Calculated properties

Q: What does HSE06 hybrid DFT give for CdGdPtGe₂ (space group I4̄m2, tetragonal)?
A: The enthalpy of formation is -0.6 eV atom⁻¹.

Task: estimate the HSE06 hybrid DFT result for AlW₂C₂ (space group Immm, orthorhombic).
Answer: enthalpy of formation 0.2 eV atom⁻¹

Task: estimate the HSE06 hybrid DFT result for BeCuGaSe₃ (space group Cm, monoclinic).
Answer: enthalpy of formation -0.7 eV atom⁻¹

Task: estimate the HSE06 hybrid DFT result for Ga3Al2BN6 (space group P3m1).
Answer: enthalpy of formation -0.8 eV atom⁻¹

Q: What does MACE-MPA-0 (machine-learned potential) give for AuMg4 (space group I4/mmm)?
A: The enthalpy of formation is -0.2 eV atom⁻¹.

Task: estimate the WC result for MgGa₂SnO₆ (space group R3, rhombohedral).
Answer: enthalpy of formation -2.0 eV atom⁻¹

Task: estimate the r²SCAN+rVV10 result for PdAuIn₂ (space group P4/mmm, tetragonal) (remark: doubtful: it includes the strain energy of another functional's geometry).
Answer: enthalpy of formation -0.3 eV atom⁻¹

Task: estimate the r²SCAN+SOC result for Sn₂Ge₃C (space group Cm, monoclinic).
Answer: enthalpy of formation 0.3 eV atom⁻¹

Task: estimate the PET-OMAD-S (machine-learned potential) result for Ge₉Si₅ (space group R3m, rhombohedral).
Answer: enthalpy of formation 0.0 eV atom⁻¹

Task: estimate the HSE06 hybrid DFT result for CaThF₆ (space group Fm3̄m, cubic).
Answer: enthalpy of formation -4.2 eV atom⁻¹

Q: What does r2SCAN meta-GGA give for Sn₇S₂Se₂Te₃ (space group C2/m, monoclinic)?
A: The enthalpy of formation is -0.3 eV atom⁻¹.

Q: What does r2SCAN meta-GGA give for CsNaS (space group P4₂/mmc, tetragonal)?
A: The enthalpy of formation is -1.0 eV atom⁻¹.

Task: estimate the r2SCAN meta-GGA result for Ti2ZnGa3 (space group R-3m).
Answer: enthalpy of formation -0.4 eV atom⁻¹

Task: estimate the HSE06 hybrid DFT result for BaCuAs₂ (space group Cmcm, orthorhombic).
Answer: enthalpy of formation -0.7 eV atom⁻¹

Q: What does MACE-MPA-0+D3(BJ) (machine-learned potential) give for BaCaBiSbO6 (space group R3)?
A: The enthalpy of formation is -2.3 eV atom⁻¹.

Task: estimate the SCAN result for AlPtS₂ (space group R3̄m, rhombohedral) (remark: doubtful: it includes the strain energy of another functional's geometry).
Answer: enthalpy of formation -0.7 eV atom⁻¹

Task: estimate the r²SCAN+D3(BJ) result for ZrTiS6 (space group Pm).
Answer: enthalpy of formation -1.4 eV atom⁻¹

Q: What does DFT-LDA give for Cs₂Cd₂SnTe₄ (space group C2/m, monoclinic)?
A: The enthalpy of formation is -0.6 eV atom⁻¹.

Task: estimate the HSE06 hybrid DFT result for BaCo₂O₆ (space group P3̄1m, trigonal).
Answer: enthalpy of formation -1.1 eV atom⁻¹

Q: What does DFT-LDA give for Ca₂MgSbAs (space group Cmc2₁, orthorhombic)?
A: The enthalpy of formation is -1.0 eV atom⁻¹.

Q: What does r2SCAN meta-GGA give for InGaAl₂N₃As (space group Pm, monoclinic)?
A: The enthalpy of formation is -0.5 eV atom⁻¹.

Q: What does PET-MAD-S 1.6 (machine-learned potential) give for Cd₄HgS₄Te (space group I4̄m2, tetragonal)?
A: The enthalpy of formation is -0.6 eV atom⁻¹.

Q: What does r2SCAN meta-GGA give for TiNb₃C₂ (space group P3m1, trigonal)?
A: The enthalpy of formation is -0.6 eV atom⁻¹.

Task: estimate the BEEF-vdW result for Ti₂VB₂ (space group P4/mbm, tetragonal).
Answer: enthalpy of formation -0.6 eV atom⁻¹